Calculated properties

At the LDA (VWN) level, GdRu2 [Fd-3m] (remark: not the ground state) shows a calculated bandgap of 0.00 eV.

According to MS0, ScAlN2 [P-4m2] (at 8 GPa) has a calculated bandgap of 2.45 eV.

According to r2SCAN meta-GGA, magnesium zinc oxide (Mg5ZnO6) [P-4m2, #115] (under 3 GPa pressure) has a calculated bandgap of 2.85 eV.

According to r2SCANh, GeSi2 [P-3m1, #164] ((0001) in-plane biaxial strain of +1%) has a calculated bandgap of 1.13 eV.